DFT results

crystal	symmetry	case	theory	remark	formation energy [eV]
AgCuHgGeSe4	I-4	neutral selenium vacancy defect, 32-atom supercell, referenced to the pure elements	SG4	doubtful: it includes the strain energy of another functional's geometry	1.64
Ir3Pt	I4/mmm	neutral Ir vacancy (site 2 of 2), 32-atom cell, Pt-rich	r2SCAN+SOC	-	1.10